Hg2Cd2Se3Te (space group Pm), (100) in-plane biaxial strain of +1.5% by DFT (LDA) → lowest optical phonon at the zone centre (negative if imaginary) 22.35 cm⁻¹
Ag4SnIn (space group P4/mmm) by hybrid DFT (HSE06) → lowest optical phonon at the zone centre (negative if imaginary) 51.23 cm⁻¹
CdVPd2 (space group P4/mmm) by PET-OMAD-S (machine-learned potential) → lowest optical phonon at the zone centre (negative if imaginary) 99.22 cm⁻¹
Si3Ge7 (space group R3m) by DFT (r2SCAN) → lowest optical phonon at the zone centre (negative if imaginary) 52.17 cm⁻¹